DFT results

r²SCAN shifted to the HSE06 gap run on Li2Pb2CuB4O10 (space group C2/c) finished: photon energy at which the direct absorption coefficient reaches 1 μm⁻¹ = 4.23 eV, computed excess of the optical onset over the energy gap = 0.03 eV, photon energy at which the direct absorption coefficient reaches 10 μm⁻¹ = 5.36 eV, α_dir(589 nm) = 0.00 per μm, limiting efficiency of a 0.5-micrometre-thick solar cell based on the direct absorption spectrum = 0.0 %
r²SCAN+U shifted to the HSE06 gap run on NaScVF6 (space group P4_2nm) finished: photon energy at which the direct absorption coefficient reaches 1 μm⁻¹ = 3.85 eV, computed excess of the optical onset over the energy gap = 0.09 eV, photon energy at which the direct absorption coefficient reaches 10 μm⁻¹ = 4.00 eV, α_dir(589 nm) = 0.00 per μm, limiting efficiency of a 0.5-micrometre-thick solar cell based on the direct absorption spectrum = 0.2 %
r²SCAN+U+rVV10 shifted to the HSE06 gap run on CdFe2Br8 (space group C2/m) finished: photon energy at which the direct absorption coefficient reaches 1 μm⁻¹ = 2.84 eV, computed excess of the optical onset over the energy gap = 0.11 eV, photon energy at which the direct absorption coefficient reaches 10 μm⁻¹ = 2.93 eV, α_dir(589 nm) = 0.00 per μm, limiting efficiency of a 0.5-micrometre-thick solar cell based on the direct absorption spectrum = 6.5 %
r²SCAN+rVV10 shifted to the HSE06 gap run on C16H15AgN4O3S (space group P-1) finished: photon energy at which the direct absorption coefficient reaches 1 μm⁻¹ = 3.45 eV, computed excess of the optical onset over the energy gap = 0.08 eV, photon energy at which the direct absorption coefficient reaches 10 μm⁻¹ = 3.83 eV, α_dir(589 nm) = 0.00 per μm, limiting efficiency of a 0.5-micrometre-thick solar cell based on the direct absorption spectrum = 1.4 %
r²SCAN+rVV10 shifted to the HSE06 gap run on MgZnSe2 (space group P3m1) finished: photon energy at which the direct absorption coefficient reaches 1 μm⁻¹ = 2.81 eV, computed excess of the optical onset over the energy gap = 0.03 eV, photon energy at which the direct absorption coefficient reaches 10 μm⁻¹ = 3.92 eV, α_dir(589 nm) = 0.00 per μm, limiting efficiency of a 0.5-micrometre-thick solar cell based on the direct absorption spectrum = 6.8 %
r²SCAN shifted to the HSE06 gap run on Hf2ON2 (space group P1) finished: photon energy at which the direct absorption coefficient reaches 1 μm⁻¹ = 3.79 eV, computed excess of the optical onset over the energy gap = 0.66 eV, photon energy at which the direct absorption coefficient reaches 10 μm⁻¹ = 4.18 eV, α_dir(589 nm) = 0.00 per μm, limiting efficiency of a 0.5-micrometre-thick solar cell based on the direct absorption spectrum = 0.9 %
r²SCAN shifted to the HSE06 gap run on AgBi(CO3)2 (space group C2/c) finished: photon energy at which the direct absorption coefficient reaches 1 μm⁻¹ = 4.76 eV, computed excess of the optical onset over the energy gap = 0.29 eV, photon energy at which the direct absorption coefficient reaches 10 μm⁻¹ = 5.64 eV, α_dir(589 nm) = 0.00 per μm, limiting efficiency of a 0.5-micrometre-thick solar cell based on the direct absorption spectrum = 0.0 %
r²SCAN shifted to the HSE06 gap+SOC run on bismuth(III) arsenate (space group Pmn2_1) finished: photon energy at which the direct absorption coefficient reaches 1 μm⁻¹ = 3.67 eV, computed excess of the optical onset over the energy gap = 0.08 eV, photon energy at which the direct absorption coefficient reaches 10 μm⁻¹ = 3.92 eV, α_dir(589 nm) = 0.00 per μm, limiting efficiency of a 0.5-micrometre-thick solar cell based on the direct absorption spectrum = 0.6 %
r²SCAN+rVV10 shifted to the HSE06 gap run on C15H12O2 (space group P2_1) finished: photon energy at which the direct absorption coefficient reaches 1 μm⁻¹ = 5.06 eV, computed excess of the optical onset over the energy gap = 0.17 eV, photon energy at which the direct absorption coefficient reaches 10 μm⁻¹ = 5.15 eV, α_dir(589 nm) = 0.00 per μm, limiting efficiency of a 0.5-micrometre-thick solar cell based on the direct absorption spectrum = 0.0 %
r²SCAN+U shifted to the HSE06 gap run on vanadyl difluoride (space group P1) finished: photon energy at which the direct absorption coefficient reaches 1 μm⁻¹ = 3.60 eV, computed excess of the optical onset over the energy gap = 0.64 eV, photon energy at which the direct absorption coefficient reaches 10 μm⁻¹ = 3.81 eV, α_dir(589 nm) = 0.00 per μm, limiting efficiency of a 0.5-micrometre-thick solar cell based on the direct absorption spectrum = 2.0 %
r²SCAN shifted to the HSE06 gap run on Sr4HgF10 (space group I4/m) finished: photon energy at which the direct absorption coefficient reaches 1 μm⁻¹ = 6.40 eV, computed excess of the optical onset over the energy gap = 0.68 eV, photon energy at which the direct absorption coefficient reaches 10 μm⁻¹ = 6.61 eV, α_dir(589 nm) = 0.00 per μm, limiting efficiency of a 0.5-micrometre-thick solar cell based on the direct absorption spectrum = 0.0 %
r²SCAN shifted to the HSE06 gap run on RaAl2O(BO3)2 (space group R32) finished: photon energy at which the direct absorption coefficient reaches 1 μm⁻¹ = 6.81 eV, computed excess of the optical onset over the energy gap = 0.74 eV, photon energy at which the direct absorption coefficient reaches 10 μm⁻¹ = 8.05 eV, α_dir(589 nm) = 0.00 per μm, limiting efficiency of a 0.5-micrometre-thick solar cell based on the direct absorption spectrum = 0.0 %
r²SCAN shifted to the HSE06 gap run on RbTl2F8 (space group C2/m) finished: photon energy at which the direct absorption coefficient reaches 1 μm⁻¹ = 3.23 eV, computed excess of the optical onset over the energy gap = 0.20 eV, photon energy at which the direct absorption coefficient reaches 10 μm⁻¹ = 3.71 eV, α_dir(589 nm) = 0.00 per μm, limiting efficiency of a 0.5-micrometre-thick solar cell based on the direct absorption spectrum = 2.5 %
r²SCAN+rVV10 shifted to the HSE06 gap run on C6H14Cl2N8Sn (space group P2_1/c) finished: photon energy at which the direct absorption coefficient reaches 1 μm⁻¹ = 5.91 eV, computed excess of the optical onset over the energy gap = 0.09 eV, photon energy at which the direct absorption coefficient reaches 10 μm⁻¹ = 6.04 eV, α_dir(589 nm) = 0.00 per μm, limiting efficiency of a 0.5-micrometre-thick solar cell based on the direct absorption spectrum = 0.0 %
r²SCAN+rVV10 shifted to the HSE06 gap run on C10H10BrF6N2P (space group P2_1/c) finished: photon energy at which the direct absorption coefficient reaches 1 μm⁻¹ = 4.87 eV, computed excess of the optical onset over the energy gap = 0.00 eV, photon energy at which the direct absorption coefficient reaches 10 μm⁻¹ = 5.00 eV, α_dir(589 nm) = 0.00 per μm, limiting efficiency of a 0.5-micrometre-thick solar cell based on the direct absorption spectrum = 0.0 %
r²SCAN shifted to the HSE06 gap run on sodium sulphite (space group P-3) finished: photon energy at which the direct absorption coefficient reaches 1 μm⁻¹ = 6.73 eV, computed excess of the optical onset over the energy gap = 0.28 eV, photon energy at which the direct absorption coefficient reaches 10 μm⁻¹ = 6.89 eV, α_dir(589 nm) = 0.00 per μm, limiting efficiency of a 0.5-micrometre-thick solar cell based on the direct absorption spectrum = 0.0 %
r²SCAN shifted to the HSE06 gap run on AgAlSi3O8 (space group P-1) finished: photon energy at which the direct absorption coefficient reaches 1 μm⁻¹ = 6.43 eV, computed excess of the optical onset over the energy gap = 1.58 eV, photon energy at which the direct absorption coefficient reaches 10 μm⁻¹ = 7.84 eV, α_dir(589 nm) = 0.00 per μm, limiting efficiency of a 0.5-micrometre-thick solar cell based on the direct absorption spectrum = 0.0 %
r²SCAN+rVV10 shifted to the HSE06 gap run on NpOI (space group P4/nmm) finished: photon energy at which the direct absorption coefficient reaches 1 μm⁻¹ = 2.94 eV, computed excess of the optical onset over the energy gap = 0.12 eV, photon energy at which the direct absorption coefficient reaches 10 μm⁻¹ = 2.97 eV, α_dir(589 nm) = 0.00 per μm, limiting efficiency of a 0.5-micrometre-thick solar cell based on the direct absorption spectrum = 5.1 %
r²SCAN shifted to the HSE06 gap run on Na2Cu3O4 (space group C2/m) finished: photon energy at which the direct absorption coefficient reaches 1 μm⁻¹ = 2.91 eV, computed excess of the optical onset over the energy gap = 0.17 eV, photon energy at which the direct absorption coefficient reaches 10 μm⁻¹ = 3.39 eV, α_dir(589 nm) = 0.00 per μm, limiting efficiency of a 0.5-micrometre-thick solar cell based on the direct absorption spectrum = 4.9 %
r²SCAN shifted to the HSE06 gap run on Ba2PbCeO6 (space group R-3) finished: photon energy at which the direct absorption coefficient reaches 1 μm⁻¹ = 3.84 eV, computed excess of the optical onset over the energy gap = 0.16 eV, photon energy at which the direct absorption coefficient reaches 10 μm⁻¹ = 4.19 eV, α_dir(589 nm) = 0.00 per μm, limiting efficiency of a 0.5-micrometre-thick solar cell based on the direct absorption spectrum = 0.2 %
r²SCAN shifted to the HSE06 gap run on K2NiIO6 (space group C2/m) finished: photon energy at which the direct absorption coefficient reaches 1 μm⁻¹ = 3.46 eV, computed excess of the optical onset over the energy gap = 0.70 eV, photon energy at which the direct absorption coefficient reaches 10 μm⁻¹ = 3.74 eV, α_dir(589 nm) = 0.00 per μm, limiting efficiency of a 0.5-micrometre-thick solar cell based on the direct absorption spectrum = 1.9 %
r²SCAN+rVV10 shifted to the HSE06 gap run on C4H12Cl3N4O2Rh (space group P-1) finished: photon energy at which the direct absorption coefficient reaches 1 μm⁻¹ = 4.31 eV, computed excess of the optical onset over the energy gap = 0.11 eV, photon energy at which the direct absorption coefficient reaches 10 μm⁻¹ = 5.42 eV, α_dir(589 nm) = 0.00 per μm, limiting efficiency of a 0.5-micrometre-thick solar cell based on the direct absorption spectrum = 0.0 %
r²SCAN+rVV10 shifted to the HSE06 gap run on C28H24Co2N6O12 (space group P-1) finished: photon energy at which the direct absorption coefficient reaches 1 μm⁻¹ = 3.71 eV, computed excess of the optical onset over the energy gap = 0.11 eV, photon energy at which the direct absorption coefficient reaches 10 μm⁻¹ = 4.70 eV, α_dir(589 nm) = 0.00 per μm, limiting efficiency of a 0.5-micrometre-thick solar cell based on the direct absorption spectrum = 0.5 %
r²SCAN shifted to the HSE06 gap run on Sr3Lu4O9 (space group R32) finished: photon energy at which the direct absorption coefficient reaches 1 μm⁻¹ = 4.81 eV, computed excess of the optical onset over the energy gap = 0.10 eV, photon energy at which the direct absorption coefficient reaches 10 μm⁻¹ = 5.44 eV, α_dir(589 nm) = 0.00 per μm, limiting efficiency of a 0.5-micrometre-thick solar cell based on the direct absorption spectrum = 0.0 %